Computed values

| Formula | Space group | Case | Functional | Remark | Result |
|---|---|---|---|---|---|
| Si–N bond cleavage by H3PO4 together with H3O⁺ in the silicon nitride cluster model Si(NHSiH3)2(OH)-NHSiH3 in aqueous solution | - | extra explicit H2O: 3, etchant: 1 mol/L, preassociated, mechanism: associative | LC-ωPBE-D3(BJ)/SMD//B3LYP-D4 | this method missed its lab check; ωB97M-V's Si-N barriers are far below those from measured etch rates | ΔG‡(25 °C, largest rise from reactants or any earlier minimum) 39.2 kJ/mol; decadic logarithm of the Eyring–Polanyi rate per bond in s⁻¹ at 25 °C with the pre-formed etchant complex at 1 mol dm⁻³ 5.9 |
| TiSi2 (titanium disilicide) | Cmcm, #63 | cobalt impurity atoms dissolved, element-rich limits at μi = μi(pure element) or where a vacancy formation energy reaches zero, other compounds neglected | r2SCAN | this method missed its lab check | Ti-rich equilibrium activation enthalpy of diffusion via V_Si, with its most stable site as the zero of energy 1.19 eV; equilibrium activation energy for diffusion by the Si vacancy mechanism, relative to its most stable site (Si-rich limit) 2.21 eV |
| β-silicon nitride | P6_3/m, #176 | silicon-magnesium pair (Si_N–Mg_Si), charge +1, on the N site with 3 Si at 1.73 Å, atom: N with 3 Si at 1.75 to 1.88 Å and 1 Mg at 2.20 Å, 1.9 Å from the defect | PBEsol ΔSCF on r2SCAN geometries | such values missed their lab check | N 1s binding energy shift with respect to the corresponding site in the pristine bulk 0.31 eV; N 1s BE shift referenced to the mean over N sites in the pristine host 0.41 eV |
| MgZnO2 | Pmc21 | Cr on Mg's site, an ordered alloy | r2SCAN with HSE06 band edges | less sure for a partly filled d or f shell; the host's gap may be too narrow; this method missed its lab check | (+/2+) thermodynamic transition level above the valence band edge 2.16 eV; (+/2+) thermodynamic transition level below the conduction band edge 1.70 eV; (0/+) thermodynamic transition level above the valence band edge 3.50 eV; (0/+) thermodynamic transition level below the conduction band edge 0.36 eV |
| Al3Sc | Pm-3m | randomly placed Rh atoms on Al sites, 2.9 per 100 lattice sites, or 4% of the Al sites, atoms at rest, averaged over directions | LDA + Kubo-Greenwood on PBEsol geometries | - | residual electrical resistivity 47.0 μΩ·cm; residual electrical resistivity normalized by defect concentration 16 μΩ cm per % of sites |
| MoSi2 (molybdenum disilicide) | I4/mmm, #139 | decohesion at a (001) layer of hafnium atoms substituting for molybdenum, C11b, Hf areal density 2.44 atoms/nm², i.e. 1 per 4 primitive cells of the cleavage plane, no net charge, cleavage between layers separated by 1.33 Å, symmetric Si termination | PBEsol on rescaled r2SCAN geometries | not checked against measurements | change in rigid work of separation per Hf atom relative to the pure crystal -0.64 eV; rigid-block cohesive strength estimated at the separation of maximum traction in r2SCAN 34.2 GPa; relative change in maximum cleavage stress with respect to the pristine crystal, estimated at the separation where the r²SCAN traction peaks -4.6 % |
| ordered AlSb0.125As0.875 | F-43m, #216 | germanium substituting for aluminum (Ge_Al), ordered alloy, 16e site, first shell of 3 As and 1 Sb atoms, mean neighbour distance 2.49 Å | HSE06 | - | d_min(Ge–As), q = +1 2.46 Å; off-centre displacement of the Ge atom at charge +1 0.03 Å; d_min(Ge–As), q = 0 2.52 Å; off-centre displacement of the Ge atom at charge 0 0.06 Å |
| reaction WOF4* → WOF3* + F* on Si-terminated tetragonal WSi2(112) precovered with 3.2 N(CH3)2 per nm² | - | lateral cell area: 1.24 nm² | r2SCAN+rVV10//rev-vdW-DF2 | the same calculation in rev-vdW-DF2 missed its lab check on clean surfaces' barriers; any barrier to entering the layer is left out; DFT didn't follow the whole path | transition-state energy relative to the gas-phase reactant -0.36 eV |
| PtAl2 | Fm-3m | C trapped at a vacancy of Pt | RPBE on rescaled r2SCAN geometries | not checked against measurements; the lowest interstitial has a host atom off its site, which may take a high barrier to reach; in the undisturbed crystal it would dissolve less, bind to vacancies more strongly and perhaps move faster | log10 of the vacancy concentration per host atom required to trap 50% of the C at 100 °C -27.9; log10 of the vacancy concentration per host atom required to trap 50% of the C at 400 °C -15.3; log10 of the vacancy concentration per host atom required to trap 50% of the C at 800 °C -9.5 |
| chlorine-assisted abstraction N2H4* + Cl* → NH2NH* + HCl* on Rh(211) precovered with 5.6 Cl per nm² | - | lateral cell area: 1.07 nm² | harmonic transition-state theory on rev-vdW-DF2 | this method missed its lab check on clean surfaces' barriers | log10 of the forward rate coefficient in s⁻¹ per surface site at 200 °C, for unit coverages of the reactants -1.7; log10 of the forward rate coefficient in s⁻¹ per surface site at 300 °C, for unit coverages of the reactants 1.0; log10 of the forward rate coefficient in s⁻¹ per surface site at 400 °C, for unit coverages of the reactants 2.9; log10 of the reverse reaction rate per site in s⁻¹ at unit coverages and 300 °C 6.1 |
| pristine MgO(100) | - | F atom (bonded to 5 Mg of the surface) of reacted hexafluorobutadiene (split into C4F5 (on Mg and O) and F (on Mg)), adsorbed at an areal density of 0.71/nm² | HSE06 ΔSCF on r2SCAN+rVV10 geometries | not checked against measurements; other products may be lower | EB(F 1s) minus EB of F bonded to C in gaseous C4F6 (F–C 1.31 Å) -4.73 eV |
| amorphous Zr2Al2O7 | - | reaction Zr-O + H2 → Zr-H + H-O of one molecule with one Zr-O bond, at one 2.12 Å bond picked for a low transition state, with the attacked Zr bonded to 6 O, and the leaving O to 2 Al and 1 Zr at angles of 108° and 130° to the bond, in the product | r2SCAN+rVV10 | a learned potential made the glass; other bonds change too; the attacked bond doesn't fully break | partial charge of the attacked zirconium from Bader analysis 2.63 e; Bader charge q(O) of the leaving atom -1.48 e; Bader effective charge of the attacking H atom from the molecule -0.60 e; Bader charge on the transferred H atom 0.61 e |